Simulation summary

With LAK on r²SCAN geometries, we obtain for an O atom (bonded to 1 Ga and 2 Zn; to 2 Ga and 1 Zn without the defect; 1.70 Å from the defect) at an O vacancy holding one H (charge +1; as H on metal; the missing O was bonded to 2 Ga and 2 Zn; nearest metals Zn at 1.7 Å, Ga at 1.7 Å, Ga at 2.3 Å, Zn at 2.6 Å and Zn at 3.6 Å) in amorphous InGaZnO4 (remark: such values missed their lab check; a learned potential made the glass) a ¹⁷O quadrupolar coupling constant C_Q of 3.68 MHz.